{"formula": "NiK2As2", "sg": "Cmcm", "case": "under biaxial strain of -2.4% in the (100) plane", "xc": "DFT-LDA", "maximum first-shell bond length around potassium [Å]": 3.774, "out-of-plane strain ε⊥ for the (100) orientation [%]": 2.397}
{"formula": "AlGaIn2N4", "sg": "Pc", "xc": "GGA-PBEsol", "volume [Å^3/atom]": 13.0}
{"formula": "ZnMg3O4", "sg": "P4/mmm", "case": "under 10 GPa pressure", "xc": "HSE", "computed direct band gap [eV]": 5.832}
{"formula": "Pt5Fe4Mn", "sg": "P2/m", "xc": "MACE-MPA-0 (machine-learned potential)", "remark": "not the ground state", "K0 [GPa]": 190}
{"formula": "W3HfS4O4", "sg": "Cmmm", "case": "lattice parameters set to HfTi3S4O4 values", "xc": "DFT-LDA", "electronic density of states near the Fermi level (within about 0.4 eV) [states/eV per atom]": 0.462}
{"formula": "AlAgO2", "sg": "R3m", "xc": "GW (G₀W₀@PBE)", "computed VBM–CBM gap [eV]": 2.12, "experiment": "AlAgO2 (β, cristobalite type): band gap = 2.83 eV"}
{"formula": "GaSc4YN6", "sg": "P4mm", "xc": "HSE03", "computed VBM–CBM gap [eV]": 0.80}
{"formula": "Zr2HfO6", "sg": "I4/mmm", "xc": "GGA-PBE", "formation energy per atom [eV atom⁻¹]": -3.42}
{"formula": "Pd8GeSi7", "sg": "Cm", "xc": "GGA-PBEsol", "average Pd-site bond length (10 nearest neighbors) [Å]": 2.660}
{"formula": "Ni3Pt3Fe2", "sg": "P4mm", "xc": "GGA-PBE", "electronic density of states near the Fermi level (within about 0.2 eV) [states/eV per atom]": 0.838, "DOS spin polarization near EF [%]": -53.73, "largest on-site spin moment [μB]": 3.145}
{"formula": "Sn6CuAg5", "sg": "P-3m1", "xc": "GGA-PBE", "volume [Å^3/atom]": 23.1}
{"formula": "SiO2", "sg": "Pna21", "case": "+1.5% biaxial strain in the (001) plane", "xc": "GGA-PBE", "computed VBM–CBM gap [eV]": 5.54, "experiment": "unstrained SiO2 (α-quartz, P3121): band gap = 8.9 eV"}
{"formula": "Re3Mn3In2C2", "sg": "P4mm", "case": "+0.5% biaxial strain in the (110) plane", "xc": "GGA-PBEsol", "remark": "not the ground state", "volume [Å^3/atom]": 13.1}
{"formula": "NaAgO", "sg": "I4/mmm", "xc": "HSE06@PBE", "computed VBM–CBM gap [eV]": 2.38}
{"formula": "SbSeI", "sg": "Pnma", "xc": "HSE06@PBE", "computed direct band gap [eV]": 1.981}
{"formula": "Sn2Si3Ge5", "sg": "Cm", "case": "under biaxial strain of +1.2% in the (100) plane", "xc": "GGA-PBEsol", "volume [Å^3/atom]": 24.4}
{"formula": "NiRh2Lu2Ge5", "sg": "Ibam", "xc": "GGA-PBE", "net magnetic moment μ [μB per atom]": 0.00}
{"formula": "Al3As2PO12", "sg": "C2", "case": "uniaxial strain ε = -0.8% along [001]", "xc": "GGA-PBE", "remark": "doubtful", "hole effective mass (harmonic mean over directions) [m_0]": 8.550}
{"formula": "V3RuO8", "sg": "Cmmm", "xc": "PET-OMat-S (machine-learned potential)", "remark": "doubtful: it relaxed to a cell whose proportions differ from the given one's by over 8%", "volume [Å^3/atom]": 10.4}
{"formula": "Ca6N2SbAs", "sg": "Fm-3m", "case": "+1.2% biaxial strain in the (110) plane", "xc": "GGA-PBE", "volume [Å^3/atom]": 22.9}
{"formula": "Ga2Fe3V3C2", "sg": "P-4m2", "xc": "GGA-PBE", "volume [Å^3/atom]": 11.7}
{"formula": "Ti3ZrO8", "sg": "P2/m", "xc": "GGA-PBE", "formation energy per atom [eV atom⁻¹]": -3.17}
{"formula": "HfZr2Al2N5", "sg": "R-3m", "xc": "PET-MAD-S 1.6 (machine-learned potential)", "volume [Å^3/atom]": 10.6}
{"formula": "TlKI2", "sg": "P-3m1", "xc": "r²SCAN", "K0 [GPa]": 14}